DFT results

crystal & space group & method & formation energy from the elements [eV per atom] \\
\hline
ZrNiCuSi2 & I-4m2, #119 & MACE-MPA-0 (machine-learned potential) & -0.7 \\